Calculated properties

With PBE+D3(BJ), we obtain for WMo2S6 (Cm) a minimum distance from W to its nearest neighbors of 2.399 angstrom and a longest center-to-vertex distance in the W coordination polyhedron of 2.405 angstrom.